Simulation summary

optB88-vdW//rev-vdW-DF2 run on the reaction CH3I* → CH3* + I* on Si-terminated Mo5Si3(110) (remark: not checked against measurements) finished: reaction energy (each species adsorbed separately) = -1.63 eV
HSE06 on r2SCAN+rVV10 geometries run on cation-codoped polar orthorhombic ZrO₂ containing La (6.25% of cation sites) and Ta (6.25% of cation sites), εxx = εyy = -2% referred to the polar phase's (001) plane, this phase's own lowest-energy orientation, one SQS realization, Zr₂₈La₂Ta₂O₆₄ (remark: not checked against measurements) finished: energy relative to the polar Pca21 film = -20.2 meV per formula unit
HSE06 run on an In vacancy near the interface of Al2O3 on In-terminated InP(001), 1.2 Å into the InP from interface 1, the upper cation-terminated (001) face of InP against Al2O3, at a site bonded to 2 O + 2 P (remark: one site in one model; the defect moves or rebonds away from this site; this method missed its lab check) finished: isotropic In-115 hyperfine coupling of the atom with the most spin (charge state 0) = 4760.0 MHz
RPBE on rescaled rev-vdW-DF2 geometries run on Cl_ad on ScSi(010) (Sc termination), c shortest, b longest, 1.7 Cl atoms per nm², ground-state site (remark: the same calculation in rev-vdW-DF2 missed its lab check on pure metals) finished: adsorption energy (Cl taken from gaseous HCl minus ½ H2, negative if exothermic) = -2.14 eV
r2SCAN run on orthorhombic hafnium oxide (HfO₂) (Pca2₁), Vac_O–Si_Hf center, defect charge +2, O site with CN = 3, C1 point symmetry (remark: the structure may be metastable in r2SCAN) finished: mean distance from Si to 4 O neighbours (for the defect's Si) = 1.683 Å, net spin moment = 0 μB
TASK run on O vacancy near the o-HfO₂(100)/a-Al₂O₃ interface, 1.3 Å deep in the a-Al₂O₃ layer measured from interface 1, bonded to 3 Al (remark: one site in one model; shallow levels aren't counted; includes a wider rearrangement of the stack; a lower structure may be missing) finished: stable charge with the Fermi level at the VBM of orthorhombic HfO2 = 2 e, stable charge with the Fermi level at the CBM of orthorhombic HfO2 = 0.00 e
r2SCAN ΔSCF on r2SCAN+rVV10 geometries run on clean TiN(100) slab, I atom (in I3Si; bonded to Si, and to Ti of the surface; one of 2 alike) of reacted SiI4 (split into I3Si (on Ti) and I (on Ti)), areal coverage of 0.86 per square nanometer (remark: not checked against measurements; other products may be lower) finished: core-level I 3d5/2 binding-energy shift (relative to I bonded to Si in gaseous SiI4, after adding the adsorbate-free surface's work function) = -3.54 eV, initial-state part of the I 3d5/2 shift (relative to I bonded to Si in gaseous SiI4, after adding the adsorbate-free surface's work function) = -1.53 eV, final-state (screening) part of the I 3d5/2 shift (relative to I bonded to Si in gaseous SiI4, after adding the adsorbate-free surface's work function) = -2.01 eV
ωB97M-V/SMD//B3LYP-D4 run on aqueous cleavage of the Si-O bond of Si(OH)-O at a corner of the cage Si4O6, whose other corners bear H (a cluster model of SiO2) by water (helped by H3PO4), 1 M etchant, 3 more waters treated explicitly, associative channel (remark: this method missed its lab check) finished: electronic energy of the reactant complex relative to the separated reactants = -39.3 kJ/mol, electronic energy of the first transition state relative to the separated reactants (Si-O forms) = -22.3 kJ/mol, electronic energy of the intermediate relative to the separated reactants (adduct) = -34.0 kJ/mol, electronic energy of the second transition state relative to the separated reactants (Si-O breaks and 2 H transfers) = 4.4 kJ/mol, electronic energy of the product complex relative to the separated reactants = -100.0 kJ/mol
rev-vdW-DF2 run on reaction Co(acac)3(g) + 2 SiH2I2(g) → CoSi2(s) + 3 CH3CCH(g) + 6 CO(g) + 9/2 H2(g) + 4 HI(g), acac: acetylacetonate (remark: this method missed its lab check, putting depositions too far uphill) finished: electronic reaction energy = 15.92 eV, reaction free energy with each gas at 1 bar (200 °C) = 3.86 eV, reaction free energy with each gas at 1 bar (300 °C) = 1.73 eV, reaction free energy with each gas at 1 bar (400 °C) = -0.40 eV
LDA run on cation-codoped polar orthorhombic Hf₀.₅Zr₀.₅O₂ containing La (12.5% of cation sites) and W (6.25% of cation sites), stress-free, one Hf₁₃Zr₁₃La₄W₂O₆₄ SQS, homogeneous ferroelectric reversal along the tetragonal-mediated path (remark: the same calculation in r2SCAN+rVV10 missed its lab check; real films switch at far lower fields) finished: intrinsic coercive field from the path's steepest slope (forward) = 7.1 MV/cm, intrinsic coercive field from the path's steepest slope (backward) = 6.1 MV/cm
HSE06 on r2SCAN+rVV10 geometries run on wurtzite GaN with 4.17% Zn and 4.17% Ge on the cation sublattice, fully relaxed Ga₄₄Zn₂Ge₂N₄₈ supercell, one special quasi-random structure (remark: this method missed its lab check) finished: calculated band gap (counting any defect levels) = 3.0 eV
r2SCAN run on trigonal vanadium nitride (V₂N) (P3̄1m), Zn_V finished: Bader charge of Zn = 0.32 e, magnetic moment of Zn = 0 μB, relaxation volume = 2.1 Å³, shortest Zn-N distance = 2.10 Å, shortest Zn-V distance = 2.65 Å
r2SCAN run on amorphous mixed oxide of indium, gallium and zinc in the atomic proportions 1:2:1, Ga atom (bonded to 5 O; 3.42 Å from the defect) at interstitial H (charge +1; as a hydroxyl; nearest metals Ga at 2.3 Å, In at 2.6 Å, Ga at 2.8 Å, Ga at 2.8 Å and Ga at 2.9 Å) (remark: not checked against measurements; a learned potential made the glass; without the cell's charged background, about 0.2 eV higher per unit of positive charge; with the core hole its sign may differ) finished: initial-state Ga 1s binding-energy shift (relative to its element's mean in the defect-free film) = 0.20 eV, initial-state Ga 1s binding-energy shift (relative to the same atom without the defect) = 0.03 eV
RPBE//r2SCAN+rVV10 run on Nb(110) slab, initially bare, with O surface coverage of 9.8 atoms per square nanometre, removal of one surface atom as NbO2(g), surface area of 0.92 nm² per cell (remark: not checked against measurements; an upper bound) finished: removal energy (at the easiest site found, with any ligands taken from the surface) = 5.49 eV
PBEsol run on cubic SiC (F4̄3m), (001)[100] shear loading, all other σij = 0 (remark: the same calculation in r2SCAN missed its lab check; the crystal gives way abruptly) finished: ideal shear strength (first peak of the true stress) = 60.0 GPa
rev-vdW-DF2 run on unmodified NiAl (110) surface, ordered monolayer of the sulfonic acid C8H18O3S (R-SO3H → RSO3* + ½ H2, R = octyl), 2-molecule cell, 3.46 molecules/nm² (remark: this kind of calculation missed its lab check; such tilts were far too large) finished: mean tilt of the tails from the surface normal = 48.5 degrees